[HSE06] cubic lithium sulphide: calculated VBM–CBM gap = 4.34 eV
[HSE06] CrAgBaTeO₆ (space group F4̄3m): calculated smallest valence-to-conduction band separation at the same k-point = 2.13 eV
[r2SCAN, intrinsic part, bands filled at 300 K] WAs₂ (tungsten diarsenide) (space group C2/m): r2SCAN SHC = 58 ħ/e S/cm, collinear spin Hall conductivity from r2SCAN with spins parallel to the spin current = 131 ħ/e S/cm
[r2SCAN+rVV10] ReAsSe (space group Pmn2₁): modulus of rigidity (G) = 121 GPa, Young's modulus E = 289 GPa
[r²SCAN] lutetium iridium silicide (LuIr₃Si₇) (space group R3̄c): bulk modulus = 193 GPa
[r2SCAN+rVV10] strontium lead telluride (Sr₃PbTe₄) (space group Pm3̄m): bulk modulus = 39 GPa
[phonons at Γ and the response to a field (r2SCAN+U)] Cu4GeO4 (space group I-4m2), temperature: 300, bands: hse06, carriers: holes, doping: 19: ε_static as supplied to AMSET = 6.2, effective polar optical phonon energy ħω_po = 43 meV
[r²SCAN] barium iridium oxide (Ba₂IrO₃) (space group Immm): theoretical density = 8.17 g/cm^3, energy above the convex hull of competing phases = 63 meV/atom, energy of cohesion = 5.41 eV/atom, density of states at the Fermi level = 0.27 per eV per atom
[HSE06] tetragonal barium peroxide: calculated smallest valence-to-conduction band separation at the same k-point = 3.82 eV
[r²SCAN] Al₈ZnNi₆Tb₂Si (space group Cmmm): r2SCAN resistivity of a square wire of width 8 nm at 300 K = 13.4 uOhm cm
[r²SCAN] Ga₃Cu₂AsSe₂S₂ (space group I4̄m2): E_f = -0.58 eV/atom
[r²SCAN] LiAl3 (space group I4/mmm): bulk modulus = 68 GPa